Calculated properties

As measured, Fe0.5Ni0.5 (alloy, Fm-3m) has a saturation moment per atom of 1.56 μB (single crystal, 300 K, disordered, volume magnetization). With GGA-PBEsol, we obtain for NiFe (R-3m) a net magnetization of 1.53 Bohr magnetons per atom.

With LDA, we obtain for Cd2FeClBr5 (P3m1) (-0.75% biaxial strain in the (0001) plane) a net magnetization of 0.44 Bohr magnetons per atom.